First-principles data

GGA-PBEsol run on Ta2Pt (space group I4/mcm) finished: C33 = 516.1 GPa, C44 = 114.0 GPa, ν (Hill average) = 0.310, polycrystalline longitudinal sound velocity = 4.738 km/s, transverse wave speed cT in a polycrystalline solid = 2.486 km/s, Debye temperature ΘD from the average sound velocity = 320.1 K
GGA-PBEsol run on SrPdAgSi2 (space group I-4m2, #119) finished: C33 = 163.0 GPa, C44 = 55.89 GPa, ν (Hill average) = 0.293, polycrystalline longitudinal sound velocity = 5.035 km/s, transverse wave speed cT in a polycrystalline solid = 2.726 km/s, Debye temperature ΘD from the average sound velocity = 341.2 K